DFT results

Formula, Space group, System, Method, Remark, Result
amorphous InGaZnO4, -, "Zn atom (with a share of the trapped electrons; neighbours O at 1.97 and 2.07 Å; H at 2.02 Å; nearest metal In at 2.75 Å; 1.91 Å from the defect) at an O vacancy holding one H (charge -1; as H on metal; the missing O was bonded to 1 Ga and 2 Zn; nearest metals Ga at 1.7 Å, Zn at 1.9 Å, Zn at 2.1 Å, Ga at 3.2 Å and Ga at 3.6 Å)", r²SCAN ΔSCF, "not checked against measurements; a learned potential made the glass; it may ionize in a larger cell; metals trap two of the electrons, and in HSE06 such forms are almost never as stable as charge +1; without the cell's charged background, about 0.2 eV higher per unit of positive charge", Zn 2p core-level binding energy shift relative to the Zn average in the defect-free film 0.17 eV
Mo_Nb in a-Ni60Nb40, -, averaged over sites, PBEsol on r²SCAN geometries, not checked against measurements; a learned potential made the glass; some hops differ from the host atom's; only 2 sites gave a value; sites were chosen for an easy hop of the host's atom, energy gained on bringing a Nb vacancy from far away to a neighbouring site -0.17 eV
CaIrIn4 intermetallic, Pmma, "structure optimized with r2SCAN, axes chosen so that a > c > b", DFT (r2SCAN), -, mean Fermi velocity vF 7.63 ×10⁵ m/s
the aqueous cleavage of the Ge-Ge bond of GeH3-GeH3 (a cluster model of germanium) by HF, -, "3 further explicit waters, etchant at 1 mol/L, direct path with no adduct", r²SCAN-D4/SMD//B3LYP-D4, this method missed its lab check; the change with temperature is unreliable; ωB97M-V's barriers for Ge and SiGe are far above those from measured etch rates, "log10 k (Eyring, per bond, k in s⁻¹, 80 °C, 1 M etchant) -10.4"
InGaZnO4 (R3m) with Sn on 4% of the In sites (4.9×10²⁰ cm⁻³), -, "crystal with Ga and Zn in separate layers, periodic array of neutral dopants, at the undoped r2SCAN lattice, no spin-orbit coupling", TASK on r²SCAN geometries, not checked against measurements, number of conduction electrons per impurity atom 1
"hydroxylated α-Al2O3(0001), with 15.3 bridging OH per nm²", -, "O atom (in C4H10AlO; bonded to C and Al; accepting an H bond from O) of the adsorbed product of the step O-H* + AlMe2(OiPr) → O-AlMe(OiPr)* + CH4, coverage 0.73 per nm²", HSE06 ΔSCF on r²SCAN+rVV10 geometries, not checked against measurements; the product may have lower forms, O 1s core-level shift (CLS) referenced to the O with bonded neighbors C and Al in the free Me2Al(OiPr) molecule -1.95 eV
zinc-blende InAs, F-43m, "fluorine at the arsenic position, neutral, F relaxed off-center, resembling a vacancy-interstitial pair", DFT (PBEsol), -, F–In distance for the 2 nearest In atoms among the neighbors of F and of its initial site 2.25 Å; F···In contact distance for the 3rd to 4th closest of the In atoms adjacent to F or to its site before relaxation 3.08 Å
wz-AlN with a cation-site Y concentration of 33.3%, -, "stress-free, Al32Y16N48 SQS supercell, one configuration", r²SCAN+rVV10, -, V per cation 25.06 Å³; c/a axial ratio 1.545; internal parameter u averaged over the cell 0.3930
gaseous Nb(NtBu)⁻, -, "triplet, anion of: (tert-butylimido)niobium", ωB97X-D3(BJ), -, interatomic distance d(Nb-N) 1.766 Å
the reaction Mo(N(CH3)2)4(g) + 2 SiH(CH3)3(g) → Mo(s) + 2 Si(CH3)3(N(CH3)2)(g) + 2 HN(CH3)2(g), -, -, ωB97M-V with measured sublimation enthalpies, this method missed its lab check, ΔH_298K for the reaction -3.40 eV
V-for-W substitution in 2% biaxially tensile-strained freestanding monolayer 2H-WSe2, -, -, hybrid DFT (HSE06), such values missed their lab check, (-/0) defect level above the top of the valence band 0.74 eV; (-/0) defect level below the bottom of the conduction band 1.05 eV; absolute (0/-1) transition level (vacuum level = 0) -4.82 eV
α-cristobalite SiO2(101) surface with 4.9 single silanol groups per nm², -, "Si atom (in SiH2; bonded to 2 H, and to O and Si of the surface) of reacted SiH2 (turned into H3OSi (with OH from the slab, on Si)), θ = 0.61 nm⁻²", r²SCAN ΔSCF on r²SCAN+rVV10 geometries, "its lab check passed, but had no case like this; other products may be lower", Si 2p3/2 XPS binding energy referred to the vacuum level of the surface before adsorption and calibrated to a single measured peak 106.78 eV; Si 2p3/2 binding energy shift relative to the substrate peak -1.86 eV; initial-state contribution to the Si 2p3/2 core-level shift relative to the substrate peak -1.47 eV; core-hole screening contribution to the Si 2p3/2 BE shift relative to the substrate signal -0.39 eV
ordered Hf0.5Zr0.5O2, Pc, "platinum at the hafnium position, ordered alloy, lowest-energy configuration for each charge state", DFT (r2SCAN), the supercell may bias an open shell's anisotropy; not checked against measurements, "rate of change of the formation energy with equibiaxial tensile strain in (001), charge +1, Fermi level at the top of the valence band -55 meV/%; dE_f/dε (uniaxial stress ∥ [100], tensile ε > 0, q = +1, EF = E_VBM) -82 meV/%"
gaseous tantalum pentachloride (TaCl5), -, "Ta atom (bonded to 5 Cl), molecule in vacuo", PBEsol ΔSCF on r²SCAN+rVV10 geometries, "its lab check passed, but lacked some of these elements; its calibration, in a metal, may not carry over; less sure for a transition metal in a compound", "Ta 4f7/2 binding energy (referenced to the vacuum level, calibrated to one measured line) 33.25 eV"
organosilicate glass (SiCOH) with one methyl group to each Si (modelled as Si22C22O33H66), -, "reaction Si-CH3 + H2 → Si-H + CH4 of one molecule with one Si-CH3 bond, at one 1.85 Å bond picked for a low transition state, with the attacked Si bonded to 2 O and 2 C, and the leaving C to 3 H and 1 Si at angles of 111°, 111° and 113° to the bond", transition-state theory on r²SCAN+rVV10, not checked against measurements; the glass is a bond-switching model; other bonds change too; no tunnelling or back reaction, base-10 logarithm of the ZPE-inclusive rate prefactor in s⁻¹ at 900 °C 9.3
gas-phase DEA reaction SiF2I2 + e⁻ → SiF2I⁻ + I, -, -, CCSD(T)//ωB97X-D3(BJ), not checked against measurements, thermochemical threshold Eth(0 K) 0.27 eV